DFT results

Q: What does DFT (PBEsol) give for a neutral vacant oxygen site (VO) (site 2 of 3) in Ta2O5 (Cmcm) (42-atom cell, O-rich)?
A: The energy of formation is 5.30 eV.

Q: What does PET-MAD-S 1.6 (machine-learned potential) give for neutral antisite palladium on the aluminum sublattice (PdAl) (11-fold site) in PdAl6Ge2 (P31m) (27-atom cell, from the pure elements)?
A: The energy of formation is -1.37 eV.